Computed values

When Cu2MnSiS3Se (Cm) is calculated with DFT-PBEsol, the lowest optical phonon frequency at Γ (imaginary shown as negative) is 58.93 cm-1. We ran MACE-MPA-0 (machine-learned potential) on DyMoO4 (I41/amd) and found that its lowest optical phonon frequency at Γ (imaginary shown as negative) is 52.63 cm-1. We ran PET-OMAD-S (machine-learned potential) on MgSbS2I (C2/m) and found that its lowest optical phonon frequency at Γ (imaginary shown as negative) is 29.83 cm-1. When Cr3MnO8 (Cm) is calculated with PET-OMat-S (machine-learned potential), the lowest optical phonon frequency at Γ (imaginary shown as negative) is 89.64 cm-1. When KYNiCl6 (P312) is calculated with PET-OMat-S (machine-learned potential), the lowest optical phonon frequency at Γ (imaginary shown as negative) is 49.66 cm-1. When ScHfRuIn (P4mm) is calculated with DFT-PBEsol, the lowest optical phonon frequency at Γ (imaginary shown as negative) is 101.0 cm-1. We ran PET-OMAD-S (machine-learned potential) on Sb3S4 (P63/m) and found that its lowest optical phonon frequency at Γ (imaginary shown as negative) is 52.87 cm-1. When Al3B5N5As3 (P3m1) is calculated with PET-OMAD-S (machine-learned potential), the lowest optical phonon frequency at Γ (imaginary shown as negative) is 30.64 cm-1. When carbon dioxide (CO2) (Pnma) (P = 4 GPa) is calculated with rVV10 (remark: doubtful: two programs disagree under rVV10), the lowest optical phonon frequency at Γ (imaginary shown as negative) is 63.89 cm-1. When B4N3P (Amm2) is calculated with GFN1-xTB (tight binding), the lowest optical phonon frequency at Γ (imaginary shown as negative) is 278.4 cm-1. When Pt6HfGe4 (P-6m2) is calculated with DFT-PBEsol, the lowest optical phonon frequency at Γ (imaginary shown as negative) is 41.75 cm-1. When ordered RbSbS0.5Se1.5 (P1) is calculated with DFT-PBEsol, the lowest optical phonon frequency at Γ (imaginary shown as negative) is 30.69 cm-1, the one-third of the trace of the high-frequency dielectric tensor is 5.977 and the mean long-wavelength refractive index is 2.445.